First-principles data

Task: estimate the r²SCAN+rVV10 result for triclinic C9H11N3O3S2 (P-1, No. 2).
Answer: ΔEf -0.20 eV per atom

Q: What does r2SCAN give for monoclinic Al3N3Ti2V4 (C2/c, No. 15)?
A: The ΔEf is -1.04 eV per atom.

Q: What does r2SCAN give for the 99Ru Mössbauer spectrum of monoclinic InO12Ru2Sr6 (C2/m, No. 12)?
A: The Ru IS vs. Ru metal is -0.10 mm/s, the signed quadrupole coupling constant (QCC) of Ru is 0.37 mm/s, the principal EFG component Vzz at the Ru site is 4.74 ×10²¹ V/m² and the ruthenium electric field gradient (EFG) asymmetry parameter is 0.54.

Task: estimate the r2SCAN result for tetragonal Au4Ca5Ga (P4/mmm, No. 123).
Answer: NN Ca–Au separation 3.11 Å and NN Ca–Ga separation 3.17 Å